We ran a dielectric-dependent hybrid+SOC on the β-Al0.25In0.25Ga1.5O3/β-Ga2O3 heterojunction, coherently strained to (−201)-oriented β-Al0.5Ga1.5O3 and found that its electron barrier from the first layer into the second is -0.070 eV, its calculated first layer's gap is 5.115 eV and its calculated second layer's gap is 5.163 eV.

We ran a dielectric-dependent hybrid+SOC on the BiAl0.25Sc0.75O3/NaNb0.5Sb0.5O3 heterojunction, coherently strained to (001)-oriented SrTiO3 and found that its hole barrier from the first layer into the second is 1.355 eV, its calculated first layer's gap is 3.411 eV and its calculated second layer's gap is 4.694 eV.

We ran r2SCAN+rVV10 with HSE06 band edges on a tetragonal ZnP2 (001)/trigonal TiS2 (0001) heterostructure and found that its valence offset (film less substrate) is -0.30 eV and its conduction offset (film less substrate) is 1.22 eV.

We ran r2SCAN+rVV10 with HSE06 band edges on a hexagonal Pm (0001)/orthorhombic YF3 (111) stack (remark: this method failed a lab check: a barrier's change between two metals on one substrate; 4f levels left out) and found that its electron barrier is 2.39 eV and its hole barrier is 7.93 eV.

When P-3m1 BaMg2Bi2(10-11) on I-42m Zr3GeO8(103) is calculated with r2SCAN+rVV10 with HSE06 band edges, the valence offset (film less substrate) is 3.99 eV and the conduction offset (film less substrate) is -1.15 eV.

We ran r2SCAN with HSE06 band edges on crystalline IrRu/a-ZrO2 (remark: a learned potential made the glass; doubtful) and found that its hole barrier is 3.225 eV.

We ran DFT (r2SCAN) on crystalline TiYC2/a-ZrO2, with 4.5 interfacial O atoms per nm² (remark: a learned potential made the glass) and found that its work function of the parted electrode is 4.229 eV.

When the trigonal SrMg2As2 (0001)/orthorhombic In4Te3 (100) interface is calculated with r2SCAN+rVV10, the work of separation is 0.75 J/m², the shortest distance across is 2.66 Å and the interface dipole is -0.40 eV.

We ran r2SCAN+rVV10 on the trigonal TiSe2 (0001)/rosiaite-type PbSb2O6 (11-20) interface and found that its shortest distance across is 2.97 Å and its interface dipole is -0.17 eV.

When Te_Ge or Te_Si at the Si0.5Ge0.5/Si(001) interface (0.84 x 10^14 cm^-2) is calculated with DFT (r2SCAN) (remark: the alloy is an ordered stand-in), the segregation energy (from the interior of Si) is 0.02 eV and the segregation energy (from the interior of Si0.5Ge0.5) is -0.11 eV.

When I4/mmm In(110) on Pnma Li3PO4(100) is calculated with r2SCAN+rVV10, the shortest distance across is 2.57 Å and the interface dipole is 0.78 eV.

When the Sn (100)/Sn-terminated CaSnO3 (010) (orthorhombic perovskite type) interface is calculated with r2SCAN+rVV10, the spacing is 2.14 Å.

We ran r2SCAN+rVV10 on the orthorhombic SiS2 (010)/γ-Bi2MoO6 (110) interface and found that its work of separation is 0.25 J/m², its shortest distance across is 3.07 Å and its interface dipole is -0.18 eV.

We ran r2SCAN+rVV10 on a cubic InAs (110)/zinc-blende AlSb (110) heterostructure (remark: this method missed its lab check) and found that its conduction offset (film less substrate) is -1.48 eV. Measurements on the interface of AlSb with InAs find a conduction band offset of 1.3 eV (AlSb's edge is the higher).

We ran HSE06+SOC on the ZnSe0.875Te0.125/GaAs heterojunction, coherently strained to (110)-oriented GaAs (remark: this method failed a lab check: barrier for electrons) and found that its electron barrier from the first layer into the second is -0.111 eV.

We ran r2SCAN+rVV10 on the orthorhombic Sc2Se3 (001)/tetragonal MgF2 (100) interface and found that its work of separation is 0.44 J/m², its shortest distance across is 2.10 Å and its interface dipole is -0.05 eV.